We ran LAK on r²SCAN geometries on a Zn atom (bonded to 4 O; 2.80 Å from the defect) at an O vacancy (charge 0; the missing O was bonded to 1 In, 2 Ga and 1 Zn; nearest metals In at 1.6 Å, Ga at 1.7 Å, Ga at 2.3 Å, Zn at 2.8 Å and Ga at 3.4 Å) in amorphous In-Ga-Zn-O (In:Ga:Zn = 2:3:1) (remark: such values missed their lab check; a learned potential made the glass) and found that its C_Q(⁶⁷Zn) is 39.8 MHz.
We ran RPBE on rescaled r²SCAN geometries on the Ti_Mo-B_i pair in Mo (space group Im-3m) (supercell of 108 sites, pair distance 3.50 Å, 2 shared host neighbours, B with 6 neighbouring Mo) (remark: not checked against measurements; the interaction reaches far, so further shells and periodic images may matter) and found that its Eb (positive if bound) is 0.061 eV.
We ran harmonic transition-state theory on r²SCAN+rVV10//rev-vdW-DF2 on the surface reaction CCHCHCHCO_ads → CHCHCHC_ads + CO_ads over Pt(111) (remark: the same calculation in rev-vdW-DF2 missed its lab check on barriers) and found that its log10(k1/s⁻¹), forward step, T = 200 °C is 7.1, its log10(k1/s⁻¹), forward step, T = 300 °C is 8.3, its log10(k1/s⁻¹), forward step, T = 400 °C is 9.2 and its base-10 logarithm of the per-site reverse rate constant in s⁻¹ at 300 °C and unit coverages is 2.5.
We ran r²SCAN+rVV10 on the enol tautomer of hexafluoroacetylacetone adsorbed on a bare titanium (0001) surface (not dissociated, surface concentration 0.84E14 cm-2) (remark: the slab's magnetism is unchecked; the slab's magnetism is probably much exaggerated; at best metastable, as a reacted form is lower in r2SCAN+rVV10) and found that its deformation energy of the substrate is 0.44 eV, its adsorbate deformation energy is 5.60 eV, its adsorbate-surface interaction energy relative to the deformed fragments is -11.57 eV and its nonlocal correlation contribution to the adsorption energy (dispersion) is -0.73 eV.
When the reaction Ga-O-H* + SiMe3(NMe2) → Ga-O-SiMe3* + HNMe2 (next cycle's ligand exchange; following O-H* + GaMe3 → O-GaMe2* + CH4 and then O-GaMe2* + H2O → O-GaMe(OH)* + CH4 and then O-GaMe(OH)* + H2O → O-Ga(OH)2* + CH4; the grafted Ga is bonded to one O and one OH of the surface) on α-cristobalite SiO2(101) with 4.9 single silanols per nm² (1.63 nm² cell) is calculated with RPBE//r²SCAN+rVV10 (remark: r2SCAN+rVV10 missed its lab check on barriers; a higher saddle may lie on the way; the barrier may be largely the molecule's release from another site; the starting surface has a lower form), the forward barrier from the adsorbed state is 1.30 eV, the TS energy relative to isolated reactants is 0.99 eV and the transition-state energy relative to the adsorbed products is 1.41 eV.
When the Se knock-on in WSe2 (2H stacking, PKA with 3 bonded W, 150-atom cell, 0 K, lattice from r2SCAN+rVV10, launched along [-1 0.24 0.76 0.03] (38° from a bonded neighbour), path 1.0 Å from the Se atom 3.1 Å in front, one trajectory with 27.1 eV recoil energy) is calculated with r²SCAN molecular dynamics, the kinetic energy of the primary knock-on atom at 61.49 fs is 5.13 eV, the kinetic energy of the primary knock-on atom at 93.31 fs is 1.14 eV, the kinetic energy of the primary knock-on atom at 141.98 fs is 1.41 eV, the kinetic energy of the primary knock-on atom at 206.88 fs is 0.62 eV, the kinetic energy of the primary knock-on atom at 311.6 fs is 0.36 eV and the kinetic energy of the primary knock-on atom at 463.81 fs is 0.53 eV.
We ran r²SCAN on HSE06 geometries on a defect pair of a gallium dopant on an aluminum site and an aluminum monovacancy (GaAl–VAl) in theta-Al2O3 (space group C2/m) (charge -2, spin 1/2, on the Al site with 4 O at a mean 1.77 Å and the Al site with 4 O at a mean 1.77 Å, about C1 symmetry, nucleus: Ga with 4 O at 1.82 to 1.88 Å, part of the defect, 6.04 Å from the atom with the most spin) (remark: the isotropic part lacks core polarization; in a test radical the isotropic part was over 25% off the all-electron value) and found that its ⁶⁹Ga isotropic hyperfine coupling is -0.28 MHz and its Ga-69 dipolar hyperfine constant A_dip (A∥ = A_iso + 2A_dip) is 0.08 MHz.
We ran r²SCAN + T-matrix and Boltzmann transport on interstitial As in beta-Ga2O3 (space group C2/m) (charge +5, no free-carrier scattering, 1e20 defects/cm³, 300 K, relaxation-time approximation) (remark: this method missed its lab check on dopants that give free carriers; the defect's scattering is probably a little low) and found that its phonon frequency at 50% cumulative lattice thermal conductivity is 1.6 THz and its Λph at 50% cumulative κph is 130 nm.
When O2 adsorbed on hydroxylated MgO(111), with 13.1 bridging OH per nm² (coverage 1.09 per nm², intact) is calculated with r²SCAN+rVV10 (remark: the gap nearly closes, so it's sensitive to the cell and method), the net Bader charge of the adsorbate is -0.04 e, the VL shift upon adsorption is 0.15 eV and the absolute Hirshfeld spin moment of the adsorbate is 1.94 μ_B.
When a C atom (bonded to 2 H, O and C; one of 4 alike) of intact adsorbed Hf(OEt)4 on bare Ru(0001) surface (adsorption density 0.63 nm⁻²) is calculated with r²SCAN on r²SCAN+rVV10 geometries, the C Bader charge (ground state) is 0.47 e, the net Bader charge of the core-ionized carbon atom, core-hole charge included is -0.56 e, the gain in QTAIM electron population of the adsorbate due to the core hole (exaggerates the charge transfer) is 0.48 and the full span of initial-state C 1s XPS shifts within the set of like atoms (highest − lowest) is 0.43 eV.
We ran HISS on O replacing a dangling-bond N atom whose back-bonds go to two Si and one Ga, near an interface of Si3N4 on polar GaN (interface 1, GaN (0001) (Ga face)/amorphous Si3N4, d = 1.3 Å into the Si3N4) (remark: one site in one model; not checked against measurements) and found that its E_pass with O2 and N2 molecules, EF at midgap of GaN, negative means exothermic is -3.55 eV.
We ran DFT-PBEsol on Al diffusion within the Σ5 symmetric tilt grain boundary with (210) boundary plane and [001] tilt axis in fcc Rh (remark: the same calculation in r2SCAN missed its lab check) and found that its Em(Al_Rh–V_Rh) along [001] is 1.37 eV, its Em(Al_Rh–V_Rh) along [1-20] is 1.73 eV, its aluminum interstitial or interstitialcy migration barrier in the [001] direction is 1.32 eV and its aluminum interstitial or interstitialcy migration barrier in the [1-20] direction is 1.88 eV.
When an interstitial platinum atom (Pt_i) in InP (charge-neutral) is calculated with PBEsol (partly with r²SCAN force constants) + T-matrix and Boltzmann transport (remark: the same calculation in r2SCAN missed its lab check; from a small supercell, whose images affect the defect strongly; rough, as an atom is too loosely held to be harmonic), the lattice contribution to the thermal conductivity at 300 K with 1 × 10¹⁷ defects per cm³ is 50.5 W/m·K, the lattice thermal conductivity at 300 K for a defect concentration of 1 × 10¹⁸ cm⁻³ is 45.7 W/m·K, the κ_lat(300 K) at a defect concentration of 1×10¹⁹ cm⁻³ is 28.7 W/m·K and the lattice thermal conductivity κL (300 K, 1e20 defects/cm³) is 10.9 W/m·K.
We ran r²SCAN+rVV10 on MgCp2 adsorbed on bare Ir(111) (coverage 0.98 per nm², reacted: split into MgC5H5 (on Ir) and C5H5 (on Ir), 5 Mg-C bonds opened) (remark: this method missed its lab check; other products may be lower) and found that its adsorption energy of the reacted state relative to the gas-phase molecule (negative if exothermic) is -3.81 eV.
We ran r²SCAN+rVV10 on a C atom (bonded to 2 H, C and S) of intact adsorbed EtSH on bare zinc-blende ZnS(110) (adsorption density 0.82 nm⁻²) and found that its internuclear distance of the carbon-hydrogen bond is 1.09 Å, its length of the C–C bond is 1.51 Å, its internuclear distance of the carbon-sulfur bond is 1.83 Å and its z coordinate relative to the highest non-hydrogen atom of the slab without adsorbate is 2.3 Å.
We ran DFT-r2SCAN on an O atom (bonded to 2 In and 1 Ga; 3.01 Å from the defect) at an O vacancy holding one H (charge +1; as H on metal; the missing O was bonded to 2 In and 1 Ga; nearest metals Ga at 1.9 Å, In at 2.3 Å, In at 2.3 Å, Zn at 3.0 Å and In at 3.7 Å) in amorphous In-Ga-Zn-O (In:Ga:Zn = 1:2:1) (remark: not checked against measurements; a learned potential made the glass; without the cell's charged background, about 0.2 eV higher per unit of positive charge; with the core hole its sign may differ) and found that its initial-state O 1s core-level shift (CLS) from the mean O binding energy in the defect-free film is -0.03 eV and its defect-induced initial-state shift in the O 1s binding energy of the same atom is 0.27 eV.
We ran DFT-PBEsol on an ordered alloy with Li substituting for 1 of 16 Cu atoms in Cu (space group Fm-3m) (Cu15Li (neutral, Im-3m), loaded in tension along [110] with the transverse and shear stresses relaxed) and found that its tensile stress (true) at 10% extension is 4.50 GPa.
When an O atom (bonded to 1 Ga and 2 Zn; 2.83 Å from the defect) at interstitial H (charge +1; as a hydroxyl; nearest metals Ga at 2.4 Å, Zn at 2.4 Å, Zn at 2.5 Å, Zn at 2.9 Å and Zn at 3.0 Å) in amorphous Ga-Zn-O with Ga:Zn = 1:2 is calculated with DFT-r2SCAN (remark: such values missed their lab check; a learned potential made the glass; includes a lasting rearrangement of the glass), the C_Q (e²qQ/h) of ¹⁷O is 3.28 MHz and the electric-field-gradient (EFG) asymmetry η is 0.88.
We ran ωB97M-V/SMD//B3LYP-D4 on the aqueous cleavage of the Hf-N bond of Hf(OH)3-NH2 (a cluster model of the oxidised surface of a nitride of Hf) by HF (3 further explicit waters, etchant at 1 mol/L, a path on which the metal first binds the new group) (remark: this method missed its lab check; the metal has fewer neighbors than in many solids, so may react far more easily than its film; the metal may hold too few waters; ωB97M-V's barriers on metals are below measured ones) and found that its activation free energy at 25 °C (largest rise from the reactants or any earlier minimum) is 50.5 kJ/mol and its log10 of the Eyring rate constant per bond (s⁻¹) at 25 °C and 1 M etchant is 4.0.
When octafluorocyclobutane adsorbed on bare hexagonal La2O3(0001) (not dissociated, surface concentration 0.83E14 cm-2) is calculated with r²SCAN+rVV10, the shortest adsorbate–surface F–La distance is 2.99 Å and the maximum adsorption-induced C–F bond length change is 0.011 Å.
We ran RPBE on r²SCAN geometries on Ta substituting for W in amorphous Ta40W35Si25 (mean across local environments, one per site) (remark: not checked against measurements; a learned potential made the glass; only 2 sites gave a value; sites were chosen for an easy hop of the host's atom) and found that its energy gained on bringing a W vacancy from far away to a neighbouring site is -0.02 eV, its migration barrier into a neighboring W vacancy is 1.17 eV and its ΔQ relative to W self-diffusion (ΔEm − Eb, vacancy mechanism, Eb > 0 for attraction) is -0.23 eV.
We ran DD-r²SCAN on As on Si's site next to Te on Si's site in diamond cubic Si (space group Fd-3m) (net spin 1 μB at charge +2 and 0 μB at charge +1) (remark: it has rearranged away from the named sites; the pair isn't bound at some charges; one vibration describes it poorly; such values missed their lab check) and found that its HR factor, q = +2, starting at the q = +1 geometry is 35, its effective phonon frequency ħΩ for charge state +2 in the +2/+1 configuration coordinate diagram is 12 meV, its HR factor, q = +1, starting at the q = +2 geometry is 21, its effective phonon frequency ħΩ for charge state +1 in the +2/+1 configuration coordinate diagram is 13 meV and its emission FWHM at 0 K for electron capture in charge state +2 is 0.07 eV.
When Al(C2H5)3I* → Al(C2H5)2I* + C2H5* on the Al/Cu-terminated θ-CuAl2(101) surface is calculated with harmonic transition-state theory on RPBE//rev-vdW-DF2 (remark: a bond is so stretched that an adsorbate may be little more than its pieces; the surface itself rearranges; the barrier may be too low, as DFT didn't follow the whole path), the base-10 logarithm of the per-site reverse rate constant in s⁻¹ at 300 °C and unit coverages is -0.2.
When an F atom (bonded to W, and to Hf of the surface) of intact adsorbed WF6 on fluorinated monoclinic HfO2(-111) surface (18.3 F/nm²) (adsorption density 0.76 nm⁻²) is calculated with r²SCAN+rVV10 (remark: the surface is metastable, as it has a lower form; a bond of the surface opens), the internuclear distance of the fluorine-tungsten bond is 1.91 Å, the r(F_ads–Hf_surf) is 2.40 Å and the z coordinate relative to the highest non-hydrogen atom of the slab without adsorbate is 0.1 Å.